Simulation summary

[optB88-vdW//r2SCAN+rVV10] pristine Mo(110), reaction [C4H9S]* + MoCp2H2 → H* + [C4H9S]MoH(C5H5)2 (MoCp2H2 = bis(cyclopentadienyl)dihydridomolybdenum) at a full inhibitor layer of butanethiol (bound by BuSH → C4H9S* + ½ H2; 5.9 per nm²), surface cell area 1.54 nm² (remark: not checked against measurements; other bonds change too): reaction energy (from the separated reactants to the adsorbed products) = 3.81 eV, reaction energy (from the separated reactants to the separated products) = 1.96 eV
[r2SCAN+rVV10] bare Ru(0001), reaction [C2H5O]* + Hf(NMe2)4 → NMe2* + [C2H5O]Hf(NMe2)3 (Hf(NMe2)4 = tetrakis(dimethylamido)hafnium) at a full inhibitor layer of ethanol (bound by EtOH → C2H5O* + ½ H2; 5.7 per nm²), less one molecule per cell,, 1.57 nm² cell (remark: not checked against measurements): reaction energy (from the separated reactants to the adsorbed products) = -0.30 eV